DFT results

Task: estimate the r²SCAN+rVV10 result for the 180° domain wall on (010) in polar orthorhombic (Pca21) Hf0.806Ce0.194O2 (with the tetragonal pattern kept and the polar layers in register, one random arrangement of 216 sites).
Answer: mean bond distance around Hf atoms in the domain interior 2.154 Å, mean bond distance around Ce atoms in the domain interior 2.290 Å, avg. Hf bond length, DW region 2.154 Å and avg. Ce bond length, DW region 2.318 Å